Calculated properties

[binary-encounter-Bethe (BEB) theory on G0W0 levels//ωB97X-D3(BJ)] gaseous SnCpMe3, name: (cyclopentadienyl)trimethyltin (remark: not checked against measurements): 10 eV total electron ionisation (EI) cross-section = 0.636 Å², 12 eV total electron ionisation (EI) cross-section = 1.97 Å², 15 eV total electron ionisation (EI) cross-section = 4.97 Å², 20 eV total electron ionisation (EI) cross-section = 11.2 Å², 30 eV total electron ionisation (EI) cross-section = 19.7 Å², 50 eV total electron ionisation (EI) cross-section = 25.9 Å²
[binary-encounter-Bethe (BEB) theory on G0W0 levels//ωB97X-D3(BJ)] gaseous ZnEt(OSiMe3), name: ethyl(trimethylsiloxo)zinc (remark: not checked against measurements): 10 eV total electron ionisation (EI) cross-section = 0.0131 Å², 12 eV total electron ionisation (EI) cross-section = 0.694 Å², 15 eV total electron ionisation (EI) cross-section = 2.95 Å², 20 eV total electron ionisation (EI) cross-section = 8.19 Å², 30 eV total electron ionisation (EI) cross-section = 15.7 Å², 50 eV total electron ionisation (EI) cross-section = 21.9 Å²
[binary-encounter-Bethe (BEB) theory on G0W0 levels//ωB97X-D3(BJ)] gaseous Ag(OH), name: hydroxosilver (remark: not checked against measurements): 10 eV total electron ionisation (EI) cross-section = 0.152 Å², 12 eV total electron ionisation (EI) cross-section = 0.579 Å², 15 eV total electron ionisation (EI) cross-section = 1.61 Å², 20 eV total electron ionisation (EI) cross-section = 3.43 Å², 30 eV total electron ionisation (EI) cross-section = 5.77 Å², 50 eV total electron ionisation (EI) cross-section = 7.80 Å²
[binary-encounter-Bethe (BEB) theory on Hartree-Fock orbitals with an ωB97M-V threshold] gaseous Zr(OMe)4(SMe2), name: (dimethyl sulfide)tetramethoxozirconium (remark: not checked against measurements): 10 eV total electron ionisation (EI) cross-section = 0.217 Å², 12 eV total electron ionisation (EI) cross-section = 0.869 Å², 15 eV total electron ionisation (EI) cross-section = 3.34 Å², 20 eV total electron ionisation (EI) cross-section = 9.33 Å², 30 eV total electron ionisation (EI) cross-section = 19.0 Å², 50 eV total electron ionisation (EI) cross-section = 27.7 Å²
[binary-encounter-Bethe (BEB) theory on G0W0 levels//ωB97X-D3(BJ)] gaseous IrO(OH)2, name: dihydroxooxoiridium (remark: not checked against measurements): 10 eV total electron ionisation (EI) cross-section = 0.0401 Å², 12 eV total electron ionisation (EI) cross-section = 0.486 Å², 15 eV total electron ionisation (EI) cross-section = 1.54 Å², 20 eV total electron ionisation (EI) cross-section = 3.85 Å², 30 eV total electron ionisation (EI) cross-section = 7.24 Å², 50 eV total electron ionisation (EI) cross-section = 10.3 Å²
[binary-encounter-Bethe (BEB) theory on G0W0 levels//ωB97X-D3(BJ)] gaseous AsHMe, name: hydrido(methyl)arsenic (remark: not checked against measurements): 10 eV total electron ionisation (EI) cross-section = 0.190 Å², 12 eV total electron ionisation (EI) cross-section = 0.753 Å², 15 eV total electron ionisation (EI) cross-section = 1.88 Å², 20 eV total electron ionisation (EI) cross-section = 3.83 Å², 30 eV total electron ionisation (EI) cross-section = 6.33 Å², 50 eV total electron ionisation (EI) cross-section = 7.90 Å²
[binary-encounter-Bethe (BEB) theory on G0W0 levels//ωB97X-D3(BJ)] gaseous GeFI, name: fluoroiodogermylene (remark: not checked against measurements): 10 eV total electron ionisation (EI) cross-section = 0.0163 Å², 12 eV total electron ionisation (EI) cross-section = 1.03 Å², 15 eV total electron ionisation (EI) cross-section = 2.60 Å², 20 eV total electron ionisation (EI) cross-section = 4.95 Å², 30 eV total electron ionisation (EI) cross-section = 7.86 Å², 50 eV total electron ionisation (EI) cross-section = 9.70 Å²